R-3c GaF3(01-12) on P3221 SiO2(10-10)
functional: r2SCAN+rVV10
shortest distance across: 1.63 Å

Li(110) on a Sr₃SiO(100) substrate
functional: r2SCAN+rVV10
shortest distance across: 2.72 Å
interface dipole: 1.13 eV